Simulation summary

According to PBE, ordered Mg0.375Zn0.625S (space group Pm, #6) has a CBM effective mass of 0.21 mₑ.